formula & symmetry & functional & remark & result \\
\hline
Al1 Ga1 Mg1 S2 Se1 Te1 & P1 & DFT (LDA) & doubtful: it includes the strain energy of another functional's geometry & mixing energy relative to MgGaAlSe3Te and MgGaAlS3Te in the P1 structure 1.296 meV atom⁻¹ \\
Hf2 N1 Zr1 & C2 & DFT-HSE06 & - & enthalpy of formation -1.0 eV/atom \\